Calculated properties

RPBE//rev-vdW-DF2 run on Mo(CH2CHCHCH2)3* → Mo(CH2CHCHCH2)2(CH2CHCCH2)* + H* on Mo(110) precovered with 11.4 H/nm², A = 1.75 nm² finished: transition-state energy relative to the gas-phase reactant = 0.73 eV
HSE06 on r2SCAN geometries run on Ga2O3 in the amorphous phase, O atom (bonded to 3 Ga; 2.69 Å from the defect) at an O vacancy holding one H (charge +1; as H on metal; the missing O was bonded to 3 Ga; nearest metals Ga at 1.8 Å, Ga at 2.1 Å, Ga at 2.4 Å, Ga at 3.2 Å and Ga at 3.5 Å) (remark: such values missed their lab check; a learned potential made the glass) finished: ¹⁷O QCC (C_Q) = 5.12 MHz
PBE0-D3(BJ)//ωB97X-D3(BJ) run on the gas-phase ligand exchange WH3F3 + SiH4 → WH4F2 + SiH3F (remark: not checked against measurements) finished: ΔH‡(298 K) relative to separated reactants on the singlet surface = 35.6 kJ mol⁻¹
r²SCAN run on monoclinic HfO2 [P2_1/c], interstitial Ni, spin state with total moment 1 μB for defect charge +3 and 0 μB for defect charge +2 (remark: such energies were too low in their lab check) finished: vertical transition energy for radiative electron capture, initial charge state +3 = 3.59 eV
rev-vdW-DF2 run on reaction Al(CH3)3* → Al(CH3)2* + CH3* on Al-terminated RuAl(100) whose surface already holds 6.5 CH3 per nm², A = 1.07 nm² (remark: this method missed its lab check on clean surfaces' barriers; the layer rearranges into a higher form than its reference, and a lower one may exist; an adsorbed state may be short-lived; only an estimate, as no saddle converged) finished: activation energy of the reverse reaction from the separately adsorbed products = 0.68 eV
HSE06 on r2SCAN+rVV10 geometries run on polar orthorhombic (Pca21) HfO2 with Y on 6.25% of the cation sites and Mo on 3.12% of the cation sites, stress-free, one quasi-random Hf29Y2MoO64 cell, uniform polarization reversal with oxygen crossing the cation planes, through Pbcm finished: computed band gap (at the transition state) = 3.12 eV
HSE06 run on beta-Si3N4 [P63/m], Hf on Si's site next to Mg on Si's site, in its lowest form at each charge (remark: not checked against measurements) finished: defect relaxation volume in charge state -2 at EF = E_VBM = 20.9 Å³, relaxation volume in charge state -2 with the Fermi level at the conduction band minimum = 16.5 Å³, sensitivity of the defect formation energy to biaxial tensile strain in the (001) plane, charge state -2, electron chemical potential at the VBM = -377 meV/%, lowest slope of formation energy vs. tensile strain among defect orientations, uniaxial stress along [100], charge -2, Fermi level at the valence band maximum = -215 meV/%, maximum strain derivative of the defect formation energy over orientations, uniaxial tension along [100], charge state -2, Fermi level at the VBM = -27 meV/%
PBEsol on HSE06 geometries run on Si-I, complex of substitutional S and substitutional Bi, charge 0, spin 1/2, about Cs symmetry, nucleus: Si with 1 S at 2.33 Å and 3 Si at 2.33 to 2.35 Å, with the most spin, mean of 2 alike (remark: probably depends on the cell's size; the isotropic part lacks core polarization) finished: A_iso(²⁹Si) = -17.7 MHz, anisotropic ²⁹Si hyperfine constant b (A∥ = a + 2b) = -8.28 MHz
RPBE run on Al3Sc [Pm-3m], L12 structure, in compression along [110], other stresses relaxed finished: compressive Cauchy stress at a compressive strain of 0.8% = 1.38 GPa, compressive Cauchy stress at a compressive strain of 2% = 3.60 GPa, compressive Cauchy stress at a compressive strain of 4% = 7.77 GPa, compressive Cauchy stress at a compressive strain of 6% = 13.0 GPa, compressive Cauchy stress at a compressive strain of 8% = 19.3 GPa, compressive Cauchy stress at a compressive strain of 10% = 26.4 GPa
r2SCAN+rVV10//rev-vdW-DF2 run on reaction Rh(C2H4)2(Cp)* + O* → Rh(cyclo[CCHCHCHCH])(C2H4)2* + OH* on Rh(211) precovered with 7.9 O per nm², A = 1.78 nm² (remark: the same calculation in rev-vdW-DF2 missed its lab check on clean surfaces' barriers; the layer rearranges into a higher form than its reference, and a lower one may exist; the slab's lower magnetic state isn't used; the clean surface's cell may differ in width) finished: transition-state destabilisation relative to the clean surface, both energies referenced to the gas (positive = less stable) = 2.77 eV
PBEsol run on OH-terminated α-cristobalite SiO2(101) with 4.9 single Si-OH groups per nm², band of the O-H stretch of OH bonded to Si (mixed with the O-H stretch of weakly hydrogen-bonded OH bonded to Si; the lower in wavenumber of 2 such; one mode per cell) at the reacting site before the step La-O-H* + HfCl4 → La-O-HfCl3* + HCl (earlier: LaCp3 binds at O-H and loses Cp as CpH, then H2O replaces the grafted group's Cp with OH, releasing CpH (twice)), simulation cell of 1.6 nm² (remark: other bonds also changed, which the equation doesn't show) finished: average length of the bonds undergoing the stretching vibration = 0.976 Å
HSE06 run on wurtzite AlN, complex of a substitutional Zr impurity at the Al site and a substitutional B impurity at the Al site, charge 0, spin 1/2, about C1 symmetry, nucleus: Al with 4 N at 1.85 to 1.90 Å, 3.25 Å from the atom with the most spin (remark: the isotropic part lacks core polarization) finished: smallest-magnitude principal component of A(²⁷Al) = 29.5 MHz, aluminum-27 A-tensor principal value ranked second by magnitude = 29.9 MHz, aluminum-27 A-tensor principal value with the largest magnitude = 35.1 MHz
DD-PBE0 on HSE06 geometries run on monoclinic ZrO2 [P2_1/c], substitutional Os impurity at the Zr site, charge +1, spin 3/2, about C1 symmetry, nucleus: O with 1 Os at 2.03 Å and 3 Zr at 2.19 to 2.35 Å, 2.03 Å from the atom with the most spin finished: isotropic ¹⁷O hyperfine constant A_iso = -3.57 MHz, uniaxial hyperfine constant b of the oxygen-17 nucleus (A∥ = a + 2b) = 2.99 MHz, ¹⁷O CQ = -3.33 MHz, integrated spin magnetization in the atom's Voronoi volume = 0.098 electrons
r2SCAN+rVV10 run on free-standing wz-ZnO(0001) (bulk space group P6_3mc, thickness of 6 cation layers), 4 each of Cl⁻ and H⁺ adsorbed on the positive and negative surfaces, respectively, per 2×2 cell of 36 Å² (remark: the same calculation in HSE06 missed its lab check; some molecules are loosely bound and turn easily; sensitive to the arrangement of H; the k-mesh can miss a band edge) finished: bulk-referenced ionization potential of the positively polarized surface = 7.34 eV, ionization energy from the bulk VBM at the negative polar surface = 4.20 eV
transition-state theory on RPBE run on single chromium adatom at an A-type step, with its square microfacet, on Ni(111) (remark: the same calculation in r2SCAN+rVV10 missed its lab check on barriers; only a scale, as the barrier is under 3 kT) finished: Γ_hop per path on the terrace at 25 °C = 3.7e+11 s⁻¹, Γ_hop per path on the terrace at 100 °C = 4.9e+11 s⁻¹, Γ_hop per path on the terrace at 250 °C = 6.8e+11 s⁻¹, Γ_hop per path on the terrace at 400 °C = 8.1e+11 s⁻¹
RPBE at r2SCAN's lattice run on cubic Y2O3 [Ia-3], Si on Y's site next to Zr on Y's site, charge -1, C1 symmetry finished: average distance between the defect Si atom and 2 neighboring O atoms = 1.732 Å
HSE06 on r2SCAN geometries run on amorphous In-Ga-Zn oxide (In:Ga:Zn = 1:3:6), Zn atom (bonded to 4 O at 1.93 to 2.02 Å) (the lower in coupling of 2 such), defect-free, quenched sample 5 (remark: such values missed their lab check; a learned potential made the glass; the sign means little, as η is near 1) finished: QCC C_Q for Zn-67 = -10.2 MHz
HSE06-D3//r2SCAN+rVV10 run on pyridine adsorbed on Ge(100)-(2×1), with one SH and one H on each dimer, and every SH on the same side of the row, coverage 0.78 per nm², reacted: C5H6N (with H from the surface, unbound) (remark: not checked against measurements; other products may be lower) finished: adsorption energy with surface reaction, referenced to the gas-phase molecule (exothermic negative) = -0.79 eV
rev-vdW-DF2 run on H–I bond cleavage in HI* on Si-terminated tetragonal WSi2(112) precovered to 6.4 I per nm², A = 1.24 nm² (remark: the surface itself rearranges) finished: d(I–H) at the transition state for the bond being cleaved = 1.83 Å, modulus of the imaginary harmonic frequency of the transition structure on a rigid slab = 322 1/cm, Bader charge on the adsorbate in the transition state (net) = -0.21 e, change in forward activation energy on including zero-point energy = -0.08 eV
HSE06 run on C on N's site with added H near the interface of pseudomorphic Al0.25Ga0.75N on GaN(0001), 4.2 Å into the GaN from interface 1, the Ga face, (0001), of GaN against Al0.25Ga0.75N (remark: one site in one model; not checked against measurements) finished: E_pass (vs. H2 molecules, EF at GaN midgap, exothermic if negative) = -0.28 eV
r2SCAN on r2SCAN+rVV10 geometries run on amorphous organosilicate dielectric (SiCOH) containing one -CH3 group per silicon atom (simulated as Si22C22O33H66), reaction Si-O + CH3OH → Si-OCH3 + H-O of one molecule with one Si-O bond, attack at the Si of one SiO3C1 unit, 1.63 Å bond picked for low saddle-point energy, leaving O shared by 2 Si with a bridging angle of 132° (remark: the same calculation in r2SCAN+rVV10 missed its lab check on reaction energies; the glass is a bond-switching model) finished: ΔE_rxn (vs. free molecule + empty glass, negative = favourable) = 0.36 eV
PBEsol + Landauer transport run on Mg substituting for Al at the Σ5 (310)[001] symmetric tilt grain boundary in θ-CuAl2, areal solute density 1.1 atoms/nm² (remark: the same calculation in r2SCAN missed its lab check on pure metals' clean boundaries; may include another fault beside the boundary; may not be converged) finished: change in specific resistance relative to the clean grain boundary = 0.048 fΩ m², AR = 0.495 fΩ m², mean electron reflection probability = 32.2 %, areal Landauer conductance = 0.6491 ×10¹⁵ S/m²
r²SCAN run on 4H-SiC [P6_3mc], interstitial Ir, 4H, q = -1 (remark: such values missed their lab check; the frozen core may make Si's shifts 10 to 20% too large) finished: initial-state Si 2p core-level binding-energy shift relative to the perfect crystal, averaged over 2 atoms 4.0 Å from the defect center = -0.51 eV
rev-vdW-DF2 run on diffusion of silver in bulk copper (remark: the same calculation in r2SCAN missed its lab check) finished: E(substitutional Ag) − E(most stable Ag state there) = 0.00 eV, ΔE(Ag_Cu–V_Cu) vs. the lowest-energy Ag configuration there = 0.99 eV